| crystal | space group | case | method | work function Φ [eV] | experiment |
|---|---|---|---|---|---|
| Zr4CuP(101) surface | P4/mcc | 2 Zr termination above CuP | r2SCAN | 3.43 | - |
| La3MgO | Pm-3m | (111) surface, ending in half a plane of O over La3Mg | r2SCAN+rVV10 | 3.27 | - |
| Zr5BN4(100) surface | I4/m | ZrN termination above ZrB | r2SCAN | 2.78 | - |
| Ir2Al9 | P21/c | (010) surface, ending in Al over Al | r2SCAN | 4.39 | - |
| Cr3Si-type triniobium aluminide(110) surface | - | Al termination above Nb | r2SCAN | 4.63 | - |
| strontium triarsenide(11-1) surface | C2/m | As termination above As and Sr | r2SCAN+rVV10 | 4.38 | - |
| rock-salt thorium monoarsenide(111) surface | - | half a layer of Th termination above As | r2SCAN+rVV10 | 2.90 | - |
| 4H-barium ruthenate(10-10) surface | - | 2 O termination above BaRu2 | r2SCAN | 4.14 | - |
| Mn3FeSi4(11-20) surface | R3 | Si termination above MnSi | r2SCAN | 4.87 | - |
| ordered In0.5Ga0.5Bi(110) surface | I-42d | Bi termination above InGa | r2SCAN+rVV10 | 4.18 | - |
| Cr5B3 | I4/mcm | (110) surface, ending in 2 Cr over Cr2B2 | r2SCAN | 4.48 | Cr5B3 (I4/mcm): work function 2.74 eV (298 K) |
| TbPt2Si(010) surface | Pnma | half a layer of Pt termination above TbSi | r2SCAN | 3.86 | - |